Simulation summary

Crystal & Case & Functional & Isotropic ¹⁴N hyperfine coupling a [MHz] & Axial ¹⁴N hyperfine coupling b (A∥ = a + 2b) [MHz] & Quadrupole coupling eQVzz/h of ¹⁴N [MHz] & Net spin on the atom (in its Voronoi cell) [electrons] \\
\hline
β-trisilicon tetranitride & N monovacancy, charge 0, spin 1/2, on the N site with 3 Si at a mean 1.73 Å, about Cs symmetry, nucleus: N with 3 Si at 1.73 Å, 4.37 Å from the atom with the most spin, mean of 2 alike & PBEsol on HSE06 geometries & 2.57 & 0.28 & -2.18 & 0.006 \\